Computed values

r²SCAN predicts that the (102) surface of CaZnSbF (P4/nmm) (ending in ZnF over Sb) has a surface energy γ of 0.41 J/m2.
r²SCAN+rVV10 predicts that the (111) surface of BaSrCa2Te4 (P2/m) (ending in BaSrCa2Te4 over BaSrCa2Te4) has a surface energy γ of 0.42 J/m2.
r²SCAN gives the (101) EuMgPb surface (No. 62) (Pb-terminated, with Eu beneath) a surface energy γ of 0.67 J/m2.
r²SCAN predicts that the (001) surface of AgCuS (Pnma) (ending in Cu over Ag) has a surface energy γ of 0.46 J/m2.
r²SCAN+rVV10 gives the (001) La₃InTe₂ surface (No. 71) (LaTe-terminated, with LaIn beneath) a surface energy γ of 0.86 J/m2.
r²SCAN gives the (001) surface of Ti2Ge3Si (Pmma) (ending in Ge over Ti, pattern: 2 of 2 that end so) a surface energy γ of 1.22 J/m2.
r²SCAN+rVV10 gives the (100) Hg₂SnS₂Br₂ surface (No. 14) (Br-terminated, with SnS beneath) a surface energy γ of 0.28 J/m2.
r²SCAN gives the (101̄0) Y₃Mg₃PdGa₂ surface (No. 189) (Y-terminated, with Ga beneath) a surface energy γ of 1.40 J/m2.
r²SCAN predicts that the (100) Ba(NO₃)Cl surface (No. 62) (Ba-terminated, with O beneath) has a surface energy γ of 0.48 J/m2.
r²SCAN+rVV10 gives the (010) Sc₂TeSe₂ surface (No. 71) (Sc₂TeSe₂-terminated, with Sc₂TeSe₂ beneath) a surface energy γ of 0.49 J/m2.
r²SCAN gives the (110) NiZn₄ surface (No. 87) (Zn-terminated, with Zn and Ni beneath) a surface energy γ of 1.28 J/m2.
r²SCAN predicts that the (120) perovskite MnVO₃ surface (No. 62) (terminated by O (out of MnO₂), with O, MnO (out of MnO₂) and 2 V beneath) has a surface energy γ of 0.82 J/m2.
r²SCAN predicts that the (010) double perovskite Sr₂LuIrO₆ surface (O-terminated, with O and Sr beneath) has a surface energy γ of 1.47 J/m2.
r²SCAN predicts that the (101) monoclinic TiO surface (TiO-terminated, with TiO beneath) has a surface energy γ of 1.43 J/m2.
r²SCAN predicts that the (010) surface of Pr3AsS5Cl2 (Cc) (ending in half a plane of S over 2 Cl, As, 3 Pr, half a plane of S and 3 S) has a surface energy γ of 0.48 J/m2.
r²SCAN predicts that the (102) Mg₂AgSn surface (No. 123) (Mg-terminated, with AgSn beneath) has a surface energy γ of 0.56 J/m2.
r²SCAN gives the (130) Ca₂YAu₃ surface (No. 65) (terminated by a half-occupied layer of Au, with Au and Ca₂Y beneath) a surface energy γ of 0.99 J/m2.
r²SCAN predicts that the (111) surface of Bi2Cu5B4O14 (P-1) (ending in O over Bi) has a surface energy γ of 0.33 J/m2.
r²SCAN gives the (001) CuZn₂AlS₄ surface (No. 121) (terminated by a half-occupied layer of Zn, with 2 S beneath) a surface energy γ of 0.77 J/m2.
r²SCAN gives the (131) surface of HfZr2C3 (C2/m) (ending in HfZr2C3 over HfZr2C3) a surface energy γ of 1.77 J/m2.
r²SCAN predicts that the (010) surface of MgZn3F8 (Cm) (ending in MgZn3F8 over MgZn3F8) has a surface energy γ of 0.45 J/m2.
r²SCAN predicts that the (100) MgP₂O₆ surface (No. 15) (terminated by 2 O, with P and O beneath) has a surface energy γ of 1.09 J/m2.
r²SCAN+rVV10 gives the (011) Pr₄N₂Te₃ surface (No. 62) (Te-terminated, with Pr beneath) a surface energy γ of 0.88 J/m2.
r²SCAN+rVV10 gives the (21-1) surface of Sb2S3 (P21/m) (ending in Sb2S3 over Sb2S3) a surface energy γ of 0.29 J/m2.